W3O8 [P2/c, no. 13]; r2SCAN+U; electron mass (at 24° from the normal to the bc plane) 5.6 m_e; electron mass (along b) 7.7 m_e; electron mass (at 5° from [10−1]) 18 m_e
Lu2NiTiO6 [R-3, no. 148]; r2SCAN+U; electron mass (in the ab plane) 6.9 m_e; electron mass (along c) 3.5 m_e
K3Na3MgCl8 [R-3m, no. 166]; r2SCAN+rVV10; electron mass (in the ab plane) 0.47 m_e; electron mass (along c) 0.45 m_e
magnesium chloride bromide (MgBrCl) [P2_1/m, no. 11]; r2SCAN+rVV10; electron mass (along b) 0.32 m_e; electron mass (along a) 0.32 m_e; electron mass (normal to the ab plane) 0.40 m_e
potassium strontium fluorocarbonate (KSr(CO3)F) [P-6m2, no. 187]; r2SCAN; electron mass (in the ab plane) 0.66 m_e; electron mass (along c) 0.56 m_e
C10H11ClO2 [P-1, no. 2]; r2SCAN+rVV10; electron mass (at 15° from [101]) 1.8 m_e; electron mass (at 6° from [10−1]) 2.4 m_e; electron mass (at 2° from the normal to the ac plane) 24 m_e
Ac2Hg3O6 [C2/m, no. 12]; r2SCAN; electron mass (along c) 0.29 m_e; electron mass (along b) 0.76 m_e; electron mass (along a) 1.2 m_e
SnVF5 [Immm]; r2SCAN+U; electron mass (along b) 23 m_e; electron mass (along c) 48 m_e